| Compound | Case | Theory | Remark | Shortest bond length Ga-O [Å] | Longest bond length Ga-O [Å] |
|---|---|---|---|---|---|
| pristine β-Ga2O3(010) | surface Ga atom (bonded to 5 O; 1.7 Å below the adsorbate-free surface's top heavy atom) beside reacted SiF4 (split into F3Si (on Ga and O) and F (on Ga)), θ = 0.73 nm⁻² | r2SCAN+rVV10 | the surface is metastable, as it has a lower form; other products may be lower | 1.89 | 2.06 |